{"formula": "gas-phase dissociative ionization e⁻ + BH3(NMe3) → BH3⁺ + NMe3 + 2 e⁻", "xc": "r2SCAN-D4//ωB97X-D3(BJ)", "remark": "not checked against measurements", "thermochemical threshold E_th(0 K) [eV]": 13.28}
{"formula": "the gas-phase dissociative electron attachment e⁻ + TaH2 → TaH + H⁻", "xc": "r2SCAN-D4//ωB97X-D3(BJ)", "remark": "not checked against measurements; a ground state's spin is unsure", "thermochemical threshold E_th(0 K) [eV]": 2.23}
{"formula": "gas-phase dissociative ionization e⁻ + HNEt2 → NHEt + C2H5⁺ + 2 e⁻", "case": "parent molecule: diethylamine", "xc": "PBE0-D3(BJ)//ωB97X-D3(BJ)", "thermochemical threshold E_th(0 K) [eV]": 11.47}
{"formula": "dissociative ionization of gaseous AlCl2(SH) by electron impact to give AlCl2 + SH⁺ + 2 e⁻", "xc": "B2GP-PLYP-D3(BJ)//ωB97X-D3(BJ)", "remark": "not checked against measurements", "thermochemical threshold E_th(0 K) [eV]": 14.22}
{"formula": "gas-phase dissociative ionization e⁻ + MoMeF4 → MoMeF3 + F⁺ + 2 e⁻", "xc": "ωB97M-V//ωB97X-D3(BJ)", "remark": "not checked against measurements", "thermochemical threshold E_th(0 K) [eV]": 21.49}
{"formula": "BCl2(NH3)⁺ formation from gas-phase BCl3(NH3) (e⁻ + BCl3(NH3) → BCl2(NH3)⁺ + Cl + 2e⁻)", "xc": "ωB97M-V//ωB97X-D3(BJ)", "remark": "not checked against measurements", "thermochemical threshold E_th(0 K) [eV]": 10.53}
{"formula": "gas-phase dissociative ionization e⁻ + ZnH(NMe2) → ZnH + NMe2⁺ + 2 e⁻", "xc": "r2SCAN-D4//ωB97X-D3(BJ)", "remark": "not checked against measurements; a ground state's spin is unsure; the ion is taken intact, though it has a lower isomer", "thermochemical threshold E_th(0 K) [eV]": 11.36}
{"formula": "the gas-phase ion-pair formation e⁻ + CBr3 → CBr2⁺ + Br⁻ + e⁻", "xc": "ωB97M-V//ωB97X-D3(BJ)", "remark": "not checked against measurements", "thermochemical threshold E_th(0 K) [eV]": 7.81}
{"formula": "the gas-phase dissociative ionization e⁻ + SnOCl2 → SnCl2⁺ + O + 2 e⁻", "xc": "CCSD(T)//ωB97X-D3(BJ)", "remark": "not checked against measurements", "thermochemical threshold E_th(0 K) [eV]": 12.39}
{"formula": "gas-phase dissociative electron attachment e⁻ + Cu(nacnac)(NH3) → Cu(NH3) + nacnac⁻", "case": "nacnac: N,N'-dimethyl-2,4-pentanediiminato", "xc": "ωB97M-V//ωB97X-D3(BJ)", "remark": "not checked against measurements", "thermochemical threshold E_th(0 K) [eV]": 2.02}
{"formula": "dissociative attachment of a free electron to GeHFCl (gas phase, products GeFCl⁻ and H)", "xc": "B2GP-PLYP-D3(BJ)//ωB97X-D3(BJ)", "remark": "not checked against measurements", "thermochemical threshold E_th(0 K) [eV]": 0.01}
{"formula": "gas-phase dissociative electron attachment e⁻ + Si(O)MeF → SiMeF + O⁻", "xc": "B2GP-PLYP-D3(BJ)//ωB97X-D3(BJ)", "remark": "not checked against measurements", "thermochemical threshold E_th(0 K) [eV]": 4.86}